DFT results

* amorphous SiO2 surface with 4.1 OH groups per nm², band of the rock of CH3 bonded to Si (mixed with the symmetric Si-O stretch of O bonded to two Si; the highest in wavenumber of 3 such; 2 modes per cell) at the reacting site after the step O-H* + O-SiMe2(NMe2)* → (O)2SiMe2* + HNMe2 (earlier: SiMe2(NMe2)2 binds at O-H and loses NMe2 as HNMe2), 1.5 nm² cell: DFT (PBEsol) (remark: not checked against measurements; one small patch, and a learned potential made the glass; the product may have lower forms) integrated IR absorption intensity per cell, polarised along the surface normal 4.3 km/mol
* β-phase Si3N4 (0001) surface with areal densities of 6.0 NH2/nm² and 6.0 NH/nm², band of the antisymmetric N-H stretch of weakly hydrogen-bonded NH2 bonded to Si (2 modes per cell) at the reacting site after the step Ru(dmbd)(CO)3 → Ru(dmbd)(CO)2* + CO (dmbd = 2,3-dimethylbutadiene), 1.5 nm² cell: rev-vdW-DF2 (remark: not checked against measurements; the product may have lower forms) integrated IR absorption intensity per cell, polarised along the surface normal 0.2 km/mol
* OH-terminated α-Al2O3(0001) with 15.3 bridging OH nm⁻², band of the Al-O stretch of OH bonded to two Al (the higher in wavenumber of 2 such; one mode per cell) at the reacting site after the step O-SiMe3* + TiCl4 → O-TiCl3* + SiMe3Cl (earlier: SiMe3(NMe2) binds at O-H and loses NMe2 as HNMe2), 1.4 nm² cell: r2SCAN+rVV10 (remark: not checked against measurements; the product may have lower forms; less sure, as it couples to atoms that were held) integrated IR absorption intensity per cell, polarised along the surface normal 6.2 km/mol
* otherwise H-terminated Si(111), band of the wag of SiH2 bonded to Cl and Si (one mode per cell) at the reacting site after the step SiH2Cl2(g) → SiH2Cl* + Cl* (at two neighbouring top atoms (bare Si and bare Si)), 1.2 nm² cell: rev-vdW-DF2 (remark: not checked against measurements; the product may have lower forms) integrated IR absorption intensity per cell, polarised along the surface normal 73 km/mol
* a-InGaZnO4, bare surface, band of the antisymmetric C-H stretch of CH3 bonded to Ga (2 modes per cell) at the reacting site before the step AlMe2* → AlMe* + Me* (earlier: AlMe3 monomer dissociates at its bond to Me), 1.2 nm² cell: DFT (PBEsol) (remark: not checked against measurements; one small patch, and a learned potential made the glass; rough, from few k-points) IR intensity per cell summed over both in-plane directions 8.2 km/mol